DFT results

GGA-PBEsol gives ordered NiSi<sub>0.5</sub>Ge<sub>0.5</sub>(010) (Pmc2<sub>1</sub>) (17.0 Å film) an electronic DOS in a window of about ±0.2 eV centered on the Fermi energy of 0.424 states/eV per atom.
GGA-PBEsol predicts that β-Sn has an electronic DOS in a window of about ±0.2 eV centered on the Fermi energy of 0.470 states/eV per atom and a Fermi-surface average of v<sub>F</sub> of 12.89 10⁵ m/s.
GGA-PBEsol predicts that a slab model of the (001) surface of CoAl<sub>5</sub> (about 13 Å thick ({111} on the underlying cubic axes), with In for the outermost Al) has an electronic DOS in a window of about ±0.2 eV centered on the Fermi energy of 0.560 states/eV per atom.
GGA-PBEsol gives TiNbRu<sub>4</sub>Al<sub>2</sub>(11-20) (R-3m) (8.6 Å film) an electronic DOS in a window of about ±0.2 eV centered on the Fermi energy of 0.591 states/eV per atom.
GGA-PBE gives TlSe(10-10) (P6<sub>3</sub>/mmc) (9.0 Å film) an electronic DOS in a window of about ±0.2 eV centered on the Fermi energy of 0.543 states/eV per atom.
GGA-PBE predicts that BaPtSb(11-20) (P-6m2) (4.6 Å film) has an electronic DOS in a window of about ±0.2 eV centered on the Fermi energy of 0.933 states/eV per atom.
LDA predicts that Co<sub>3</sub>Ni<sub>2</sub>Si<sub>10</sub>(001) (C2/m) (8.1 Å film) has an electronic DOS in a window of about ±0.2 eV centered on the Fermi energy of 0.554 states/eV per atom.
GGA-PBEsol predicts that Fe<sub>2</sub>RhCo(110) (Fm-3m) (4.1 Å film) has an electronic DOS in a window of about ±0.2 eV centered on the Fermi energy of 0.743 states/eV per atom, a spin polarization near the Fermi level of -49.51 % and a maximum local spin moment of 2.972 μ_B.
GGA-PBEsol gives La<sub>2</sub>Pd<sub>2</sub>Cd(101) (P4/mbm) (3.5 Å film) (remark: doubtful) an electronic DOS in a window of about ±0.2 eV centered on the Fermi energy of 0.796 states/eV per atom.
GGA-PBEsol gives the (010) surface of InPb (C2/m) (6.9 Å film) an electronic DOS in a window of about ±0.2 eV centered on the Fermi energy of 0.566 states/eV per atom.
GGA-PBE predicts that the (110) surface of rock-salt ZrN (Fm-3m) (6.5 Å film) has an electronic DOS in a window of about ±0.2 eV centered on the Fermi energy of 0.493 states/eV per atom.
LDA predicts that the (11-20) surface of HfVN2 (P-6m2) (8.9 Å film) has an electronic DOS in a window of about ±0.2 eV centered on the Fermi energy of 0.643 states/eV per atom, a spin polarization near the Fermi level of 23.59 % and a maximum local spin moment of 1.380 μ_B.
GGA-PBEsol gives RuCoGeSi(100) (P2<sub>1</sub>) (4.6 Å film) an electronic DOS in a window of about ±0.2 eV centered on the Fermi energy of 0.757 states/eV per atom, a spin polarization near the Fermi level of -29.00 % and a maximum local spin moment of 0.440 μ_B.
r²SCAN gives CoAg (R-3m) an electronic DOS in a window of about ±0.2 eV centered on the Fermi energy of 0.537 states/eV per atom, a Fermi-surface average of v<sub>F</sub> of 5.466 10⁵ m/s, a spin polarization near the Fermi level of -51.32 % and a maximum local spin moment of 2.062 μ_B.
r²SCAN predicts that ordered Hf<sub>0.5</sub>Ti<sub>0.5</sub>Si(010) (P2<sub>1</sub>/m) (7.4 Å film) has an electronic DOS in a window of about ±0.2 eV centered on the Fermi energy of 0.515 states/eV per atom.
GGA-PBEsol gives SrBi<sub>3</sub>(111) (Pm-3m) (5.8 Å film) an electronic DOS in a window of about ±0.2 eV centered on the Fermi energy of 0.630 states/eV per atom.
GGA-PBE gives Fe<sub>2</sub>GaN<sub>3</sub>(010) (Imm2) (4.7 Å film) (remark: doubtful) an electronic DOS in a window of about ±0.2 eV centered on the Fermi energy of 0.501 states/eV per atom.
GGA-PBE gives TiNbN<sub>2</sub>(11-20) (P-6m2) (7.3 Å film) an electronic DOS in a window of about ±0.2 eV centered on the Fermi energy of 0.526 states/eV per atom.
GGA-PBEsol predicts that Na<sub>3</sub>Pb<sub>2</sub> (Cmmm) (remark: doubtful) has an electronic DOS in a window of about ±0.2 eV centered on the Fermi energy of 0.302 states/eV per atom.
GGA-PBE predicts that SnPtTe<sub>4</sub>(100) (C2/m) (16.4 Å film) has an electronic DOS in a window of about ±0.2 eV centered on the Fermi energy of 0.398 states/eV per atom.
r²SCAN gives CoSn<sub>2</sub>(101) (I4/mcm) (6.1 Å film) an electronic DOS in a window of about ±0.2 eV centered on the Fermi energy of 0.633 states/eV per atom.
GGA-PBE gives the (100) surface of WMoSi4 (C2/m) (3.9 Å film) an electronic DOS in a window of about ±0.2 eV centered on the Fermi energy of 1.133 states/eV per atom.
GGA-PBEsol gives rock-salt LaSe(110) (4.3 Å film) an electronic DOS in a window of about ±0.2 eV centered on the Fermi energy of 1.354 states/eV per atom.
GGA-PBE predicts that NiFe(10-10) (R-3m) (5.8 Å film) has an electronic DOS in a window of about ±0.2 eV centered on the Fermi energy of 1.171 states/eV per atom, a spin polarization near the Fermi level of -73.25 % and a maximum local spin moment of 2.904 μ_B.
GGA-PBE gives a slab model of the (010) surface of Ba<sub>3</sub>Al<sub>2</sub>Si<sub>2</sub> (about 10 Å thick, with Sr for the outermost Ba) an electronic DOS in a window of about ±0.2 eV centered on the Fermi energy of 0.664 states/eV per atom.
GGA-PBEsol predicts that the (001) surface of Mg2Ag (I4/mmm) (15.1 Å film) (remark: doubtful: the k-mesh, or the interpolation on it, may be too coarse) has an electronic DOS in a window of about ±0.2 eV centered on the Fermi energy of 0.263 states/eV per atom.
GGA-PBE predicts that MoSi2-type Hf<sub>2</sub>Cu (I4/mmm) has an electronic DOS in a window of about ±0.2 eV centered on the Fermi energy of 0.478 states/eV per atom and a Fermi-surface average of v<sub>F</sub> of 4.263 10⁵ m/s.
rVV10 gives a two-dimensional (2D) nanosheet of CdGeSe<sub>3</sub> (R3m) (1 layer) an electronic DOS in a window of about ±0.2 eV centered on the Fermi energy of 0.533 states/eV per atom.
GGA-PBEsol gives the (110) surface of CsCl-type MgPd (Pm-3m) (6.8 Å film) an electronic DOS in a window of about ±0.2 eV centered on the Fermi energy of 0.368 states/eV per atom.
RPBE gives beta1-NiZn (P4/mmm) an electronic DOS in a window of about ±0.2 eV centered on the Fermi energy of 0.295 states/eV per atom.
r²SCAN predicts that IrRhAl<sub>2</sub>(110) (P4/mmm) (10.5 Å film) has an electronic DOS in a window of about ±0.2 eV centered on the Fermi energy of 0.348 states/eV per atom.
GGA-PBEsol gives Ca<sub>2</sub>N(11-20) (R-3m) (8.9 Å film) an electronic DOS in a window of about ±0.2 eV centered on the Fermi energy of 0.339 states/eV per atom.